Computed values

Calculations on a nanosheet of PdPtS4 (+3% biaxial strain in its plane) with rev-vdW-DF2 yield a calculated band-gap energy of 1.0 eV.
Calculations on CuNd2O4 [I4/mmm] (+0.75% uniaxial strain along [001]) with DFT-LDA yield a magnetic moment per atom of 0.8 μ_B/atom.
With HSE06 hybrid DFT, we obtain for AlH4Tl [I4/mcm] (+4.5% biaxial strain in the (001) plane) a calculated minimum direct band gap of 1.002 eV.
Calculations on O6V2Zn [C2/m] (+2.4% biaxial strain in the (100) plane, other dimensions held) with DFT (PBE) (remark: doubtful: this method may have relaxed the cell to another structure than the given one) yield a strain energy of 9.534 meV atom⁻¹ and an average of the two in-plane principal stresses (tension taken as positive) of 5.070 GPa.
With DFT (PBEsol), we obtain for SrCaScTcO6 [F-43m] a V/N of 12 A^3/atom.
With DFT (PBEsol), we obtain for Co4HfSi4Zr [C2/m] a V/N of 13 A^3/atom.
Calculations on Sn [Pm-3m] with rSCAN yield a density of electronic states g(E) within roughly 0.2 eV on either side of the Fermi level of 0.550 states/eV per atom.
Calculations on HfO10Y4Zr [Amm2] with SevenNet-0 (machine-learned potential) (remark: without LO-TO splitting) yield an ω_max(Γ) of 691 cm-1.
Calculations on Hg2O3Te [Pma2] (at 1 GPa) with r²SCAN+D3(BJ) yield a longest O bond length in the first coordination shell of 2.200 Å and a volumetric strain of -4.673 %.
With DFT (PBEsol), we obtain for CoCu3Al5 [P2/m] (at 2 GPa) a longest Al bond length in the first coordination shell of 2.918 Å and a volumetric strain of -1.822 %.
Calculations on Cl6GaLiPd [P-31c] with r2SCAN meta-GGA (remark: doubtful: a missing or small moment may come from starting with too little spin, or none) yield a density of electronic states g(E) within roughly 0.4 eV on either side of the Fermi level of 0.495 states/eV per atom.
With DFT-LDA, we obtain for Cd2Pb2S5Sn [R3m] a harmonic mean of the directional hole effective masses of 0.432 m₀.
Calculations on NaBiF2I2 [P4mm] with SevenNet-l3i5 (machine-learned potential) (remark: doubtful: it relaxed to a cell whose proportions differ from the given one's by over 8%) yield a formation energy from the elements of -1.6 eV per atom.
Calculations on AgAl [P-6m2] (+0.8% biaxial strain in the (0001) plane) with LDA+SOC yield a density of electronic states g(E) within roughly 0.2 eV on either side of the Fermi level of 0.254 states/eV per atom and an average vF of 9.600 10⁵ m/s.
Calculations on Pb6SeTe5 [P2/m] (+4.5% shear strain between [100] and [001]) with GFN1-xTB (tight binding) yield a strain energy of 22.11 meV atom⁻¹ and a τ of 5.422 GPa.
Calculations on AlP4Sc2Y [Pmmm] (at 5 GPa) with DFT (PBEsol) yield a cell length a of 3.676 Å, a b-axis length of 5.303 Å, a c-axis length of 7.307 Å, a mass density of 3.844 g/cm^3, an average distance from each atom to its closest neighbor of 2.546 Å and an average of the 6 shortest interatomic distances from the P site of 2.613 Å.
As measured, unstrained Sr(Ga0.5Ta0.5)O3 (alloy, cubic) has a static permittivity of 26.9. With DFT (PBEsol), we obtain for double perovskite GaO6Sr2Ta [Fm-3m] (+3% biaxial strain in the (110) plane) a low-frequency dielectric constant of 61.
Calculations on HfNbO4 [R-3m] (-3% biaxial strain in the (0001) plane) with DFT (PBEsol) yield a lattice strain perpendicular to the (0001) planes of 3.984 %.
With GFN1-xTB (tight binding), we obtain for Al3PAs2 [Imm2] a compression modulus of 68 GPa.
With DFT-LDA, we obtain for MoReS4 [P-6m2] (at 6 GPa) a V/N of 15 A^3/atom.
Calculations on MgO6Sn5 [Pm] (at 7.5 GPa) with PBE+D3(BJ) yield a V/N of 15 A^3/atom.
With PBE+D3, we obtain for Cl4CsK3 [Pm-3m] (remark: doubtful) a V/N of 31 A^3/atom.
Calculations on Al3O6V [R3] with MACE-MPA-0 (machine-learned potential) yield a V/N of 9 A^3/atom.
Calculations on Cu3PSb [Pmm2] (on the lattice of Cu3PAs) with WC yield a density of electronic states g(E) within roughly 0.2 eV on either side of the Fermi level of 0.439 states/eV per atom.